{"compound": "anatase TiO2 co-doped with 2 Y and 1 Mo on Ti sites per 8 formula units", "system": "lowest arrangement found, stress-free, space group P1, the ideal anatase cell's axes a ≤ b", "method": "PBEsol on r²SCAN+rVV10 geometries", "remark": "not checked against measurements; the anatase cell is partly reconstructed", "average Born effective charge of Mo along the a axis [e]": 4.59, "average Born dynamical charge of Mo along b [e]": 6.82, "avg. Mo Born effective charge (BEC, cc component) [e]": 5.40, "average Born effective charge of O along the a axis [e]": -2.71, "average Born dynamical charge of O along b [e]": -2.89, "avg. O Born effective charge (BEC, cc component) [e]": -2.37}
{"compound": "anatase TiO2 co-doped with 2 Al and 1 Mo on Ti sites per 16 formula units", "system": "lowest arrangement found, stress-free, space group P-4m2, the ideal anatase cell's axes a ≤ b", "method": "PBEsol on r²SCAN+rVV10 geometries", "remark": "not checked against measurements", "average Born effective charge of Mo along the a axis [e]": 6.68, "average Born dynamical charge of Mo along b [e]": 6.68, "avg. Mo Born effective charge (BEC, cc component) [e]": 7.55, "average Born effective charge of O along the a axis [e]": -3.04, "average Born dynamical charge of O along b [e]": -3.04, "avg. O Born effective charge (BEC, cc component) [e]": -2.69}